formula & symmetry & system & functional & remark & result \\
\hline
Ge & Fd-3m, No. 227 & under a constant hydrostatic pressure of 8 GPa, in tension along [100], other stresses relaxed, stress and strain counted from the hydrostatic state & DFT (r2SCAN) & - & distance between the Ge-Ge neighbours that the load stretches most (at 0% tensile strain) 2.387 Å; distance between the Ge-Ge neighbours that the load stretches most (at 1% tensile strain) 2.390 Å; distance between the Ge-Ge neighbours that the load stretches most (at 2.5% tensile strain) 2.394 Å; distance between the Ge-Ge neighbours that the load stretches most (at 5% tensile strain) 2.404 Å; distance between the Ge-Ge neighbours that the load stretches most (at 7.5% tensile strain) 2.415 Å; distance between the Ge-Ge neighbours that the load stretches most (at 10% tensile strain) 2.428 Å \\
SiBrCl₂/C54-TiSi₂(111) (Si-terminated) & - & - & optB88-vdW//rev-vdW-DF2 & the same calculation in rev-vdW-DF2 missed its lab check & formation energy (against HCl(g), SiH4(g), HBr(g) and H2(g)) -3.38 eV \\
otherwise clean adatom-terminated Si(111)(2×2) & - & reaction Br* + H* → HBr(g) (recombinative desorption) at an adatom and the nearest rest atom (Si-Br and Ge-H), 1.54 nm² cell & HSE06-D3(BJ)//r²SCAN+rVV10 & not checked against measurements & reaction energy (to the separated products) 2.39 eV; reaction energy (to the adsorbed products, before desorption) 1.93 eV; desorption energy of the gaseous product 0.46 eV \\
amorphous MoO₃ with 4.1 OH/nm² (model of the native oxide on Mo) & - & butanethiol adsorbed, 1.46 nm² cell & HSE06-D3(BJ)//r²SCAN+rVV10 & not checked against measurements; one patch of a glass that a learned potential made & molecular adsorption energy (negative if bound) -0.83 eV \\
a parallel bilayer of WSe2 sliding from AbA BcB to AbA CaC stacking & - & at +4% biaxial strain, sites lettered from the bottom, anions in capitals & DFT (LDA) & the same calculation in r2SCAN+rVV10 missed its lab check & width of a shear domain wall (Frenkel-Kontorova model) 3.25 nm \\
m-ZrO₂(-111) hydroxylated with 4.5 bridging OH nm⁻² & - & dichlorobis(cyclopentadienyl)hafnium adsorbed, 1.33 nm² cell & transition-state theory on optB88-vdW//r²SCAN+rVV10 & not checked against measurements; includes a rearrangement of the surface & Arrhenius activation energy of molecular desorption (250 °C) 1.51 eV; log10 of the rate constant of molecular desorption in s⁻¹ (150 °C) 0.2; log10 of the rate constant of molecular desorption in s⁻¹ (250 °C) 3.7; log10 of the rate constant of molecular desorption in s⁻¹ (350 °C) 6.0; log10 of the rate constant of molecular desorption in s⁻¹ (450 °C) 7.7 \\
PtAl₂ & Fm-3m, No. 225 & 0.2 at.% excess Al & RPBE + transition-state theory with r²SCAN vibrations & the same calculation in r2SCAN missed its lab check on diffusion in compounds; a lower path may exist & Arrhenius activation energy at 300 °C of the net-transport (not tracer) diffusivity of Pt 2.91 eV; log10 of the net-transport (not tracer) diffusivity of Pt in cm²/s at 100 °C -43.7; log10 of the net-transport (not tracer) diffusivity of Pt in cm²/s at 300 °C -29.8; log10 of the net-transport (not tracer) diffusivity of Pt in cm²/s at 400 °C -26.0 \\
Ar + Tl system (two neutral atoms in free space) & - & lowest electronic state found, classical scattering by the repulsive part of the potential, by centre-of-mass energy & scalar-relativistic PBE0 & not checked against measurements & momentum-transfer cross section (at 100 eV) 4.77 Å²; momentum-transfer cross section (at 300 eV) 2.87 Å²; momentum-transfer cross section (at 1000 eV) 1.54 Å²; momentum-transfer cross section (at 3000 eV) 0.792 Å² \\
Σ3 (33-1)/(1 1 13) asymmetric tilt boundary with a [1-10] tilt axis in diamond-structured Si & - & - & DFT (r2SCAN) & not checked against measurements; may not be converged & work of separation 2.70 J/m² \\
SiH₄ adsorbed on fluorinated α-Al₂O₃(1-102) with 8.2 terminal F and 8.2 bridging F per nm² & - & coverage 0.82 per nm², intact & rev-vdW-DF2//r²SCAN+rVV10 & not checked against measurements; the surface is metastable, as it has a lower form & adsorption energy (negative if bound) -0.18 eV \\
the gas-phase dissociative electron attachment e⁻ + SiF2Br → SiF2 + Br⁻ & - & - & PBE0-D3(BJ)//ωB97X-D3(BJ) & not checked against measurements & thermochemical threshold energy at 0 K -1.14 eV \\
In-doped wurtzite GaN with In on 33.3% of cation sites & - & (0001) film at -2% biaxial strain, one quasi-random Ga32In16N48 cell & DFT (r2SCAN) & not checked against measurements & longitudinal sound speed along c at open circuit 7.43 km/s \\
Σ21 (111) twist grain boundary in fcc Ag & - & - & DFT-PBEsol & the same calculation in r2SCAN missed its lab check; sensitive to the k-points & grain boundary energy 0.254 J/m² \\
gas-phase dissociative ionization e⁻ + CuMe → Cu⁺ + CH3 + 2 e⁻ & - & - & r²SCAN-D4//ωB97X-D3(BJ) & not checked against measurements & thermochemical threshold energy at 0 K 10.70 eV \\
charge-compensated Mg-doped tetragonal ZrO₂ (P42/nmc) with Mg on 3.12% of cation sites and vacancies on 1.56% of O sites & - & clamped to the polar phase's (111) plane at -2% biaxial strain, in its own lowest orientation, one quasi-random Zr31MgO63 cell & DFT-PBEsol & the same calculation in r2SCAN+rVV10 missed its lab check & mean static permittivity (at fixed strain) 51.2; static permittivity normal to the film (at fixed strain, with its fourfold axis at about 55° to the film's normal) 72.0; lowest principal static permittivity (at fixed strain) 20.4; middle principal static permittivity (at fixed strain) 40.9; highest principal static permittivity (at fixed strain) 92.3 \\
alpha-BeO & - & (F_O–Hᵢ) defect complex, in its lowest form at each charge & hybrid DFT (HSE06) & the pair may not be bound; not checked against measurements & relaxation volume (charge +2, Fermi level at the valence band top) 7.6 Å³; relaxation volume (charge +2, Fermi level at the conduction band bottom) 23.6 Å³; slope of the formation energy with tensile biaxial strain in the (001) plane (charge +2, Fermi level at the valence band top) -42 meV/%; slope of the formation energy with tensile strain under uniaxial stress along [100] (charge +2, Fermi level at the valence band top, minimum over orientations) -28 meV/%; slope of the formation energy with tensile strain under uniaxial stress along [100] (charge +2, Fermi level at the valence band top, maximum over orientations) -9 meV/% \\